Calculated properties

Calculations on a silicon-on-gallium substitution (14-fold site) in Ga4PtRu3 in #166 (1/16 substitution) with hybrid DFT (HSE06) yield a substitution energy of -0.7 eV.

Calculations on a sulfur-on-oxygen substitution (site 1 of 2) in CoO6Sc2Sn in #146 (1/24 substitution) with r2SCAN+rVV10 (remark: doubtful: it includes the strain energy of another functional's geometry) yield a substitution energy of 3.8 eV.

With hybrid DFT (HSE06), we obtain for a zinc-on-manganese substitution in Ge2MnZr in #129 (1/8 substitution) a substitution energy of 0.1 eV.

Calculations on a zirconium-on-niobium substitution (next to 2 Al, 6 Mo and 6 Nb) in AlMo5Nb6 in #12 (1/12 substitution) with SOGGA yield a substitution energy of 0.2 eV.

Calculations on Ag substituting for Cu in LaYPdCu in F-43m (1 in 8) with DFT (PBEsol) yield a substitution energy of -0.2 eV.

With hybrid DFT (HSE06), we obtain for a zinc-on-gold substitution (site 1 of 3) in Au4Ca3 in #148 (1/16 substitution) a substitution energy of 1.0 eV.

Calculations on As substituting for O in NiTiO3 in R3c (1 in 24) with DFT (r2SCAN) (remark: not the ground state) yield a substitution energy of 7.1 eV.

Calculations on a nickel-on-zinc substitution in CaSiZn in #194 (1/8 substitution) with DFT (r2SCAN) (remark: doubtful) yield a substitution energy of 0.2 eV.

Calculations on a manganese-on-tungsten substitution in omega-tungsten diboride (1/16 substitution) with DFT (r2SCAN) yield a substitution energy of 0.7 eV.

Calculations on a zinc-on-iron substitution in FeRh4Si2 in #166 (1/4 substitution) with DFT-LDA (remark: doubtful: it includes the strain energy of another functional's geometry) yield a substitution energy of -1.0 eV.

Calculations on a niobium-on-zirconium substitution (4-fold site) in AlNi4Zr5 in #83 (1/15 substitution) with r2SCAN+rVV10 (remark: doubtful: it includes the strain energy of another functional's geometry) yield a substitution energy of 0.7 eV.

Calculations on a scandium-on-zirconium substitution in Ge2O6Zr in #15 (1/4 substitution) with r2SCAN+D3(BJ) yield a substitution energy of 2.9 eV.

Calculations on Cl substituting for F (1-fold site) in CsSbF4 in C2 (1 in 16) with SCAN+rVV10 (remark: doubtful: it includes the strain energy of another functional's geometry) yield a substitution energy of 2.1 eV.

Calculations on a fluorine-on-boron substitution in vanadium diboride in #164 (1/36 substitution) with DFT (r2SCAN) yield a substitution energy of 3.0 eV.

Calculations on a tungsten-on-scandium substitution (8-fold site) in Ge3Sc5 in #193 (1/20 substitution) with SOGGA11 yield a substitution energy of 2.1 eV.

Calculations on Ge substituting for Si in LiGaSi2O6 in C2/c (1 in 8) with PBEsol+D3(BJ) (remark: doubtful: it includes the strain energy of another functional's geometry) yield a substitution energy of 3.9 eV.